| Crystal | Symmetry | Case | Functional | Remark | Result |
|---|---|---|---|---|---|
| CaAl2SiO6 | Cc, #9 | - | SevenNet-l3i5 (machine-learned potential) | - | mean atomic volume 10.9 Å3/atom |
| Ni3Au8 | C2/m, #12 | - | MS-PBEl | doubtful: it includes the strain energy of another functional's geometry | formation energy 0.07 eV per atom |
| CoCu3 | P4/nmm, #129 | - | DFT-PBEsol | - | formation energy 0.05 eV per atom |
| Hf4MoCN4 | I4mm | - | DFT-r2SCAN | - | density of states N(E) averaged over approximately E_F ± 0.2 eV 0.388 states/eV per atom |
| C2HCl5 | Pnma, #62 | pressure: 1.5 GPa | HSE06+D3(BJ) | - | effective mass of electrons 2.21 m0 |
| Cu4Ru2NiAl9 | P4mm, #99 | - | BEEF-vdW | - | density of states N(E) averaged over approximately E_F ± 0.4 eV 0.295 states/eV per atom |
| ordered Ti3Te0.5S0.5 | Pm, #6 | - | DFT (LDA) | doubtful: it includes the strain energy of another functional's geometry | formation energy -0.65 eV per atom |
| Ti5Mo4Ni | P4/mmm, #123 | - | DFT-r2SCAN | - | density of states N(E) averaged over approximately E_F ± 0.2 eV 1.287 states/eV per atom |
| C4H6Cl10Sn4 | P-1, #2 | - | PET-MAD-S 1.6+D3(BJ) (machine-learned potential) | - | lowest zone-centre optic mode frequency (negative when imaginary) 33.72 cm⁻¹ |
| NiPtAgCuTi4 | Pmm2, #25 | - | DFT-r2SCAN | - | mean atomic volume 15.1 Å3/atom |
| IrAgCu2 | P2/m, #10 | - | optB86b-vdW | - | formation energy 0.22 eV per atom |
| AgScF4 | P4/mmm, #123 | - | PET-MAD-S 1.6+D3(BJ) (machine-learned potential) | - | modulus of rigidity (Hill average) 45.62 GPa; E_VRH 119.7 GPa; single-crystal elastic constant C11 179.6 GPa; single-crystal elastic constant C12 97.36 GPa; single-crystal elastic constant C13 57.69 GPa; single-crystal elastic constant C33 173.1 GPa |